{"compound": "Na3BiO3", "space_group": "I-43m", "method": "r²SCAN", "shear modulus [GPa]": 28.9, "Young's modulus [GPa]": 71.4, "Poisson ratio": 0.24, "density [g/cm³]": 4.88, "hydrostatic bulk modulus [GPa]": 45.0, "universal anisotropy index": 0.01}
{"compound": "HfTeS₄", "space_group": "P2/m, No. 10", "method": "r²SCAN+rVV10", "shear modulus [GPa]": 23.6, "Young's modulus [GPa]": 57.9, "Poisson ratio": 0.23, "density [g/cm³]": 5.08, "hydrostatic bulk modulus [GPa]": 26.2, "universal anisotropy index": 5.2}
{"compound": "CuPd₂S₄", "space_group": "Fd-3m, No. 227", "method": "r²SCAN", "shear modulus [GPa]": 30.8, "Young's modulus [GPa]": 84.1, "Poisson ratio": 0.37, "density [g/cm³]": 5.47, "hydrostatic bulk modulus [GPa]": 104, "universal anisotropy index": 0.30}
{"compound": "MgCdO₂", "space_group": "I-42d, No. 122", "method": "r²SCAN", "shear modulus [GPa]": 31.8, "Young's modulus [GPa]": 87.4, "Poisson ratio": 0.37, "density [g/cm³]": 5.06, "hydrostatic bulk modulus [GPa]": 115, "universal anisotropy index": 2.3}
{"compound": "Ba2AlMoO6", "space_group": "I4/mmm", "method": "r²SCAN+U", "shear modulus [GPa]": 94.4, "Young's modulus [GPa]": 239, "Poisson ratio": 0.27, "density [g/cm³]": 6.54, "hydrostatic bulk modulus [GPa]": 171, "universal anisotropy index": 0.31}
{"compound": "Mg₃CdS₄", "space_group": "P-43m, No. 215", "method": "r²SCAN", "shear modulus [GPa]": 20.0, "Young's modulus [GPa]": 54.0, "Poisson ratio": 0.35, "density [g/cm³]": 2.79, "hydrostatic bulk modulus [GPa]": 59.8, "universal anisotropy index": 1.3}
{"compound": "C₄H₃O₂N₂I", "space_group": "P2₁, No. 4", "method": "r²SCAN+rVV10", "shear modulus [GPa]": 7.1, "Young's modulus [GPa]": 18.6, "Poisson ratio": 0.30, "density [g/cm³]": 2.66, "hydrostatic bulk modulus [GPa]": 14.7, "universal anisotropy index": 3.3}
{"compound": "HfTa₃C₂", "space_group": "P-3m1, No. 164", "method": "r²SCAN", "shear modulus [GPa]": 140, "Young's modulus [GPa]": 349, "Poisson ratio": 0.25, "density [g/cm³]": 14.4, "hydrostatic bulk modulus [GPa]": 233, "universal anisotropy index": 1.0}
{"compound": "LaMnPdGe₂", "space_group": "I-4m2, No. 119", "method": "r²SCAN", "shear modulus [GPa]": 52.4, "Young's modulus [GPa]": 134, "Poisson ratio": 0.28, "density [g/cm³]": 7.56, "hydrostatic bulk modulus [GPa]": 99.7, "universal anisotropy index": 0.16}
{"compound": "ZrFe4Al8", "space_group": "I4/mmm", "method": "r²SCAN", "shear modulus [GPa]": 94.9, "Young's modulus [GPa]": 228, "Poisson ratio": 0.20, "density [g/cm³]": 4.81, "hydrostatic bulk modulus [GPa]": 128, "universal anisotropy index": 0.32}
{"compound": "C₈H₇O₉Tb", "space_group": "P-1, No. 2", "method": "r²SCAN+rVV10", "shear modulus [GPa]": 23.3, "Young's modulus [GPa]": 58.8, "Poisson ratio": 0.26, "density [g/cm³]": 2.93, "hydrostatic bulk modulus [GPa]": 39.6, "universal anisotropy index": 1.3}
{"compound": "RhSnS₃", "space_group": "P2₁/m, No. 11", "method": "r²SCAN+rVV10", "shear modulus [GPa]": 25.5, "Young's modulus [GPa]": 65.3, "Poisson ratio": 0.28, "density [g/cm³]": 5.34, "hydrostatic bulk modulus [GPa]": 41.8, "universal anisotropy index": 2.7}